* reduced-density amorphous InGaZnO₄ (ρ = 5.53 g cm⁻³), O atom (bonded to 1 Ga and 2 Zn; to 2 Ga and 1 Zn without the defect; 3.73 Å from the defect) at an O vacancy (charge +2; the missing O was bonded to 2 In, 1 Ga and 1 Zn; nearest metals Ga at 2.2 Å, In at 2.3 Å, In at 2.6 Å, Zn at 3.7 Å and Zn at 3.7 Å): HSE06 on r2SCAN geometries (remark: such values missed their lab check; a learned potential made the glass; includes a lasting rearrangement of the glass) ¹⁷O quadrupolar coupling constant C_Q 4.12 MHz